First-principles data

G0W0 from r2SCAN predicts that Pb4Sb3 (R-3m, rhombohedral) (start: r²SCAN) has a Z(EF) from r2SCAN-based G0W0 of 0.74, a band narrowing at EF from r2SCAN to G0W0 of 0.00 % and an occupied quasiparticle bandwidth from one-shot GW on r2SCAN of 11.68 eV.